DFT results

Calculations on HfZrMo2 (space group P4/mmm) (on the lattice of HfTaMo2) with DFT-PBEsol yield a phonon-limited resistivity at 300 K of 25.8 μΩ cm. Calculations on NbW2Mo5 (space group I4/mmm) with DFT-PBEsol yield a phonon-limited resistivity at 300 K of 4.5 μΩ cm. Calculations on Ta4NbCN4 (space group P3m1) with DFT-r2SCAN yield a phonon-limited resistivity at 300 K of 23.9 μΩ cm. Calculations on TaZn3 (space group P-6m2) (on the lattice of TaAu3) with DFT-r2SCAN yield a phonon-limited resistivity at 300 K of 39.2 μΩ cm. With DFT-r2SCAN, we obtain for V2W3CN4 (space group P3m1) a phonon-limited resistivity at 300 K of 27.7 μΩ cm. With DFT-PBEsol, we obtain for C15 Laves phase BaPd2 (space group Fd-3m) (remark: doubtful) a phonon-limited resistivity at 300 K of 32.4 μΩ cm. With DFT-PBEsol, we obtain for Y2CdCu3 (space group P4mm) a phonon-limited resistivity at 300 K of 19.8 μΩ cm. Calculations on NbPd2Al (space group P4/mmm) with DFT-r2SCAN yield a phonon-limited resistivity at 300 K of 15.9 μΩ cm. With DFT-r2SCAN, we obtain for LaNi4Ga (space group Cmmm) a phonon-limited resistivity at 300 K of 19.3 μΩ cm. Calculations on NbZn (space group P4/mmm) with DFT-r2SCAN yield a phonon-limited resistivity at 300 K of 11.8 μΩ cm. Calculations on NbVTa2 (space group Fm-3m) with DFT-r2SCAN yield a phonon-limited resistivity at 300 K of 22.5 μΩ cm. Calculations on YRh (space group P63/mmc) with DFT-r2SCAN yield a phonon-limited resistivity at 300 K of 21.0 μΩ cm. Calculations on Zr2C (space group R-3m) with DFT-PBEsol yield a phonon-limited resistivity at 300 K of 21.8 μΩ cm. With DFT-PBEsol, we obtain for Ir5InAl4 (space group P4/mmm) a phonon-limited resistivity at 300 K of 6.8 μΩ cm. Calculations on Ga2NP (space group P3m1) (+2.4% biaxial strain in the (10-10) plane) with DFT-PBEsol (remark: doubtful) yield a phonon-limited resistivity at 300 K of 32.2 μΩ cm. With DFT-r2SCAN, we obtain for RhAg2Zn4 (space group I4/mmm) a phonon-limited resistivity at 300 K of 21.0 μΩ cm. Calculations on TiTaInC (space group P-6m2) with DFT-PBEsol yield a phonon-limited resistivity at 300 K of 25.0 μΩ cm. With DFT-r2SCAN, we obtain for Li2MgIn (space group Fm-3m) a phonon-limited resistivity at 300 K of 8.9 μΩ cm. With DFT-r2SCAN, we obtain for Ti5Rh (space group P4/mmm) a phonon-limited resistivity at 300 K of 61.2 μΩ cm. Calculations on Ir5LiAl4 (space group P4/mmm) (on the lattice of Ir5ZnAl4) with DFT-PBEsol yield a phonon-limited resistivity at 300 K of 3.8 μΩ cm. Calculations on BaSr2Mg (space group P4mm) with DFT-r2SCAN yield a phonon-limited resistivity at 300 K of 46.9 μΩ cm. Calculations on V5Ge (space group Cmmm) with DFT-r2SCAN yield a phonon-limited resistivity at 300 K of 48.9 μΩ cm. With DFT-PBEsol, we obtain for La3Zn2Ge (space group Cmmm) a phonon-limited resistivity at 300 K of 115.9 μΩ cm. With DFT-r2SCAN, we obtain for Ti4Al (space group I4/m) (remark: doubtful) a phonon-limited resistivity at 300 K of 114.2 μΩ cm. Calculations on YTiB4 (space group Immm) with DFT-r2SCAN yield a phonon-limited resistivity at 300 K of 12.1 μΩ cm. With DFT-PBEsol, we obtain for Mg2Ga (space group P4/nmm) (on the lattice of Mg2Si) a phonon-limited resistivity at 300 K of 11.1 μΩ cm. With DFT-PBEsol, we obtain for Hf3VN4 (space group P-6m2) (on the lattice of Hf3NbN4) a phonon-limited resistivity at 300 K of 84.5 μΩ cm. With DFT-r2SCAN, we obtain for ZrNi2Sb (space group P63/mmc) a phonon-limited resistivity at 300 K of 59.8 μΩ cm. Calculations on TiVMo2N2 (space group Imm2) with DFT-r2SCAN yield a phonon-limited resistivity at 300 K of 30.6 μΩ cm. Calculations on face-centered cubic Ag (+1% uniaxial strain along [110]) with DFT-PBEsol yield a phonon-limited resistivity at 300 K of 1.6 μΩ cm. Experiment gives unstrained Ag (cubic, Fm-3m) a resistivity of 1.59 μΩ cm (293 K). Calculations on hexagonal VB2 with DFT-PBEsol yield a phonon-limited resistivity at 300 K of 7.4 μΩ cm. When it is measured, the resistivity is 23 μΩ cm (AlB2 type). Calculations on NbMoRuPt (space group Pmmm) with DFT-PBEsol yield a phonon-limited resistivity at 300 K of 10.5 μΩ cm.